Simulation summary

When Pb3BrF5 [Pmn21] is calculated with PBE, the ΔEf is -2.10 eV/atom. When OsSi [Pm-3m] is calculated with PBE, the ΔEf is -0.33 eV/atom. In experiments on OsSi (P213), the formation enthalpy is -65.2 kJ/mol, or -0.338 eV/atom (298 K). When LiGdAl2 [Fm-3m, No. 225] is calculated with r²SCAN, the ΔEf is -0.22 eV/atom. We ran r²SCAN on Sc3Ru3SiAs2 [P-62m, No. 189] and found that its ΔEf is -1.14 eV/atom. We ran LDA on Ru2CrSi [Fm-3m, No. 225] and found that its ΔEf is -0.38 eV/atom. When LaCd2 [P6/mmm, No. 191] is calculated with PBE, the ΔEf is -0.38 eV/atom. When Sr2GaOsO6 [P4/mmm, No. 123] is calculated with HSE06, the ΔEf is -2.09 eV/atom. When Au3Zn [Imma] is calculated with r²SCAN, the ΔEf is -0.12 eV/atom. We ran r²SCAN on K2MnTiSe4 [I-4] and found that its ΔEf is -1.28 eV/atom. We ran r²SCAN on Fe2Ni2SiP [P21/m, No. 11] (ISPIN = 1) and found that its ΔEf is -0.21 eV/atom. We ran r²SCAN+rVV10 on Cs2PtO4 [I4/mmm, No. 139] and found that its ΔEf is -0.93 eV/atom. We ran PBE on Zr2RuIr2Sn2 [P-4m2, No. 115] and found that its ΔEf is -0.64 eV/atom.